According to ωB97X-D3(BJ), the reactant complex of the gas-phase ligand exchange Ir(acac)(cod) + AlH3 → IrH(cod) + AlH2(acac) (singlet; acac: acetylacetonate, cod: 1,5-cyclooctadiene) has a d(Al–O) for the bond formed by the reaction of 3.16 Å and a Mayer bond order of the Al–O bond formed in the reaction of 0.00.
According to r2SCAN on HSE06 geometries, N on O's site in MgO (Fm-3m) (charge +1, spin 1, about D3d symmetry, nucleus: Mg with 5 O at 2.01 to 2.10 Å and 1 N at 2.22 Å, 2.22 Å from the atom with the most spin, mean of 6 alike) (remark: the isotropic part lacks core polarization) has a ²⁵Mg Fermi contact term a_iso of 1.79 MHz and a magnesium-25 anisotropic HFCC b defined by A∥ = a_iso + 2b of -0.52 MHz.
According to ωB97X-D3(BJ), gaseous AlMe3(NHMe2)⁺ (doublet, cation of: (dimethylamine)trimethylaluminium) has a maximum C-Al-N angle of 110 degrees.
According to RPBE, boron nitride (F-43m) (tensile loading in the [111] direction, uniaxial stress state) (remark: not checked against measurements) has a nominal tensile strain at the stress maximum of 9.6 %.
According to B2GP-PLYP-D3(BJ)//ωB97X-D3(BJ), the gas-phase dissociative ionization e⁻ + SiEtF → SiEt + F⁺ + 2 e⁻ (remark: not checked against measurements) has a thermodynamic threshold energy at 0 K of 23.61 eV.
According to DFT (PBEsol), H interstitial at the coincidence-site-lattice interface between B20 CoSi(001) and N-terminated TiN(111) (areal solute density 1/1.15 nm⁻², commensurate 6:15 surface cells, θ = 0°, ε(TiN) = 1.5%, -2.4%) (remark: the same calculation in r2SCAN missed its lab check; an idealized interface, with no sites tried inside the TiN; the interface was relaxed in a higher electronic state) has a Rice-Wang ΔW_sep per solute, solute retained on the cleaved CoSi surface (< 0 embrittling) of -0.16 eV.
At the ωB97M-V//ωB97X-D3(BJ) level, the gas-phase formation of BClF2 and HF from BF3 and HCl by protonolysis (remark: this method missed its lab check on activation energies) shows an activation enthalpy at 298 K relative to the separated reactants on the singlet surface of 108.2 kJ/mol.
At the PBEsol on rescaled r2SCAN geometries (VASP) level, the As vacancy at the intrinsic stacking fault on (111) in gallium arsenide (F-43m) (defect charge of +1) (remark: not checked against measurements; uncertain by about 0.005 eV from the potential step across the fault) shows a dopant segregation energy at the site closest to the fault plane, taken from the side of the polar fault with the lower dopant energy, negative values meaning segregation is favored of -0.095 eV.
At the LC-ωPBE level, an unsaturated bond on a Si atom bonded to three other Si atoms, close to the interface of Al2O3 on Si(001) (0.9 Å into the Si from interface 1, the upper (001) face of Si against Al2O3, total charge 0, reaction: Si• + HF → Si-F + H) (remark: one path at one site in one model; the start was held apart, and is no minimum; the released atom ends up bonded, not free; the path dips below its start; not checked against measurements) shows an energy change from the isolated neutral dangling bond and gaseous HF to the initial state of -0.21 eV.
According to r2SCAN meta-GGA, a Zn atom (bonded to 4 O; 3.49 Å from the defect) at an O vacancy holding two H (charge 0; as two H on metals; the missing O was bonded to 1 In and 3 Zn; nearest metals Zn at 1.8 Å, In at 2.1 Å, Zn at 2.1 Å, Zn at 2.6 Å and Zn at 3.5 Å) in amorphous 1:1:2 indium-gallium-zinc oxide (remark: not checked against measurements; a learned potential made the glass; with the core hole its sign may differ) has an initial-state contribution to the Zn 1s binding energy shift from the average over Zn atoms in the defect-free film of 0.26 eV and a Zn 1s BE shift (initial state only, same atom, defective minus pristine) of 0.03 eV.
At the ωB97M-V//r2SCAN+rVV10 level, AlEt3 adsorbed on amorphous Al2O3 with 7.2 F per nm² (associative (non-dissociative) adsorption at 0.90 nm⁻²) (remark: not checked against measurements; partly dissociated, with a bond stretched by over 18%; one small patch, and a learned potential made the glass; counts from the monomer, though the vapour can be largely dimers; the surface is metastable, as it has a lower form; a bond of the surface opens) shows an adsorbate binding energy Eb (more negative = stronger binding) of -1.70 eV.
According to HISS, hydrogen interstitial defect in amorphous In-Ga-Zn oxide of metal composition In:Ga:Zn = 1:3:6 (remark: a learned potential made the glass; not checked against measurements) has a width (standard deviation) of the distribution of (+1/-1) transition levels over sites (charge -1 limited to the hydride form) of 0.23 eV.
At the HSE06 ΔSCF on r2SCAN geometries level, an O atom (neighbours Ga at 1.89 Å (which has 4 O), Zn at 2.04 Å (4 O), In at 2.13 Å (6 O), In at 2.44 Å (6 O)) in amorphous 5:1:6 indium-gallium-zinc oxide (defect-free, melt-quenched sample 1) (remark: not checked against measurements; a learned potential made the glass) shows a XPS chemical shift ΔEb of the O 1s level relative to its mean in the defect-free film of 0.48 eV.
At the B2GP-PLYP-D3(BJ)//ωB97X-D3(BJ) level, the CH3CCH2 + H⁺ + 2e⁻ channel in the electron ionization of gas-phase C3H6 (parent molecule: propene) (remark: this method's mean absolute error is over its lab check's limit) shows a thermodynamic threshold energy at 0 K of 18.08 eV.
According to r2SCAN+rVV10, ZrO2 in the tetragonal P42/nmc phase with 6.25% lanthanum and 6.25% tantalum substitution on the cation sublattice (zero pressure, one Zr28La2Ta2O64 SQS) (remark: this method missed its lab check) has a mean static dielectric constant at fixed strain of 47.9, a minimum principal static dielectric constant (clamped, constant strain) of 21.7, an intermediate principal static κ at fixed strain of 56.8 and an ε_max^S (static, largest principal value) of 65.2.
At the r2SCAN+rVV10//rev-vdW-DF2 level, CCCC(ads) → 2 C2(ads) on Rh(211) (remark: the same calculation in rev-vdW-DF2 missed its lab check; the slab's lower magnetic state isn't used) shows an activation energy from the adsorbed reactant of 0.70 eV.
At the optB88-vdW//rev-vdW-DF2 level, Ru(acac)2(CO) adsorbed on Al-terminated RuAl(100) (acac: acetylacetonate) (remark: the same calculation in rev-vdW-DF2 missed its lab check; some starts fell apart, so it may be short-lived) shows a ΔEf [Ru(s), CH4(g), H2O(g), H2(g) reference] of 6.62 eV.
According to CCSD(T)//ωB97X-D3(BJ), the gas-phase electron-impact dissociative ionization Mo(allyl) + e⁻ → allyl⁺ + Mo + 2e⁻ (remark: not checked against measurements) has a thermodynamic threshold energy at 0 K of 9.91 eV.
According to r2SCAN on r2SCAN+rVV10 geometries, an F atom (bonded to W; one of 2 alike) of intact adsorbed WF6 on clean TiN(100) (surface concentration Γ = 0.86 nm⁻²) has a ground-state Bader charge of F of -0.62 e, a net Bader charge of the core-ionized fluorine atom, core-hole charge included of 0.02 e, a screening electrons gained by the adsorbate with the core hole (Bader count, which overstates charge transfer) of 0.86 and an initial-state ΔBE(F 1s) range across like atoms (max − min) of 0.20 eV.
At the DFT (PBEsol) level, the Re impurity in the bcc-Mo Σ3(110) twist GB (solute coverage of one atom per 0.84 nm²) (remark: the same calculation in r2SCAN missed its lab check) shows a segregation energy at the most stable site, relative to a substitutional site in bulk Mo (negative = favorable segregation) of -0.15 eV.
At the r2SCAN+rVV10 level, the polar Pca2₁ phase of ZrO2 with 3.12 cat.% Be and compensating vacancies on 1.56% of O sites (zero pressure, one Zr31BeO63 SQS) (remark: not checked against measurements) shows a ⟨ε∞⟩ of 4.97.
According to r2SCAN+rVV10, a full inhibitor layer of (dimethylamino)trimethylsilane (bound by SiMe3(NMe2) + H* → SiC3H9* + C2H7N) on hydroxylated h-La2O3(0001) with 10.0 OH nm⁻² (1.20 nm² supercell, coverage of 2.5 molecules/nm²) (remark: this method missed its lab check on layers' densities and losses; the slab has a lower form; this layer may not form) has a mean ΔE_rxn per molecule of -1.18 eV and a re-adsorption reaction energy of the least strongly bound molecule of -1.23 eV.
According to ωB97M-V//r2SCAN+rVV10, the reaction O-H* + HfCl4 → O-HfCl3* + HCl at a full inhibitor layer of aniline (bound by aniline + OH* → C6H6N* + H2O; 4.2 per nm²) on amorphous HfO2 with 6.7 OH/nm² (lateral cell area: 1.19 nm²) (remark: not checked against measurements; one patch of a glass that a learned potential made) has an apparent activation energy relative to the separated reactants of 0.26 eV, a transition-state energy relative to the adsorbed state of 0.95 eV, an ETS(inhibited) − ETS(uninhibited), each at its best site of 1.86 eV, a reaction energy from the separated reactants to the adsorbed products of -1.05 eV and an overall reaction energy, separated reactants to separated products of -0.79 eV.
According to r2SCAN+rVV10, AlEt3 adsorbed on amorphous SiO2 with 4.1 OH per nm² (associative (non-dissociative) adsorption at 0.69 nm⁻²) (remark: one small patch, and a learned potential made the glass; the surface is metastable, as it has a lower form; at best metastable, as a reacted form is lower in r2SCAN+rVV10) has a substrate deformation energy E_def,sub of 0.23 eV, a distortion energy of the adsorbate, E_dist,ads of 0.28 eV, an adsorbate-surface interaction energy relative to the deformed fragments of -1.75 eV and a nonlocal correlation contribution to the adsorption energy (dispersion) of -0.49 eV.
According to scalar-relativistic r2SCAN, the Rh + Cd system (two neutral atoms in free space) (lowest-energy state found, separate α and β spatial orbitals) has a ⟨S²⟩(R = 0.35 Å) of 3.86, a ⟨S²⟩(R = 0.4 Å) of 8.78, a ⟨S²⟩(R = 0.45 Å) of 8.82, a ⟨S²⟩(R = 0.5 Å) of 8.77, a ⟨S²⟩(R = 0.6 Å) of 0.75 and a ⟨S²⟩(R = 0.7 Å) of 0.76.
According to LC-ωPBE-D3(BJ)/SMD//B3LYP-D4, Si-N bond breaking by aqueous N(CH3)4⁺/OH⁻ etchant in the Si nitride model cluster SiF3-NHSiH3 (1 M pre-complexed etchant, +3 explicit H2O, associative route) (remark: this method missed its lab check) has a Gibbs energy ΔG of the post-reactive complex relative to the reactants at infinite separation (25 °C) of -99.5 kJ/mol.
At the DFT (PBEsol) level, the CsCl-type NiAl (2 3 1) planar fault (initial APB vector 1/2[1 -1 1], final vector ≈ [0.35 -0.38 0.46]) (remark: not checked against measurements; it slid to another displacement vector as it relaxed) shows an antiphase boundary energy γ_APB of 0.746 J/m2.
At the ωB97M(2)//PBE0-D3(BJ) level, the gas-phase reaction Co(MeCp)2 + H2O → Co(MeCp)(OH) + MeCpH (remark: not checked against measurements; the saddle lies below the separated products; far from the other functionals; a ground state's spin is unsure; the products need a change of spin; the barrier from the reactants' complex may be much higher) shows a Δ‡H (one step, 298 K, from separated reactants) of 164.4 kJ/mol.
At the r2SCAN meta-GGA level, an O atom (of a hydroxyl; neighbours Ga at 1.94 Å (which has 6 O), Ga at 2.07 Å (5 O), Zn at 2.50 Å (5 O); H at 0.972 Å; 0.97 Å from the defect) at interstitial H (charge -1; as a hydroxyl; nearest metals Ga at 2.4 Å, Ga at 2.5 Å, Zn at 2.5 Å, Ga at 2.6 Å and In at 2.7 Å) in InGaZnO4 quenched into the amorphous state at 3 K ps⁻¹ (remark: such values missed their lab check; a learned potential made the glass; metals trap two of the electrons, and in HSE06 such forms are almost never as stable as charge +1; includes a lasting rearrangement of the glass) shows a ¹⁷O quadrupole coupling constant (C_Q) of -6.27 MHz and an electric-field-gradient (EFG) asymmetry η of 0.59.
According to r2SCAN meta-GGA, an O atom (bonded to 4 In; 3.58 Å from the defect) at an O vacancy holding one H (charge +1; as H on metal; the missing O was bonded to 3 In; nearest metals In at 2.3 Å, In at 2.7 Å, In at 2.8 Å, In at 2.8 Å and In at 3.6 Å) in am-In2O3 (remark: not checked against measurements; a learned potential made the glass; without the cell's charged background, about 0.2 eV higher per unit of positive charge; with the core hole its sign may differ) has an initial-state contribution to the O 1s binding energy shift from the average over O atoms in the defect-free film of -0.20 eV and an O 1s BE shift (initial state only, same atom, defective minus pristine) of -0.03 eV.
According to r2SCAN-D4//ωB97X-D3(BJ), the gas-phase ion-pair formation e⁻ + iPrOH → (CH3)2COH⁺ + H⁻ + e⁻ (parent molecule: isopropanol) (remark: not checked against measurements) has a thermodynamic threshold energy at 0 K of 9.23 eV.
According to LAK on r2SCAN geometries, an O atom (bonded to 1 In, 1 Ga and 1 Zn; 3.63 Å from the defect) at an O vacancy (charge +2; the missing O was bonded to 1 In, 1 Ga and 1 Zn; nearest metals Ga at 2.1 Å, Zn at 2.1 Å, In at 2.3 Å, In at 3.7 Å and In at 3.8 Å) in amorphous 2:1:1 indium-gallium-zinc oxide (remark: such values missed their lab check; a learned potential made the glass) has a ¹⁷O quadrupole coupling constant (C_Q) of 3.73 MHz.